Computed values

| Compound | Space group | System | Method | Remark | a$_{iso}$(¹¹B) [MHz] | Dipolar hyperfine coupling T of ¹¹B (A∥ = a$_{iso}$ + 2T) [MHz] |
|---|---|---|---|---|---|---|
| BN | F-43m | Co on B's site, charge +1, spin 1/2, about Cs symmetry, nucleus: B with 4 N at 1.55 to 1.56 Å, 2.64 Å from the atom with the most spin, mean of 2 alike | HSE | in a test radical the isotropic part was over 25% off the all-electron value | 6.16 | 1.33 |